## Heusler InMgNi2 (Fm-3m, no. 225), +1.5% equibiaxial strain in (001), other strain components zero
PBE results
theoretical band gap: 0.0 eV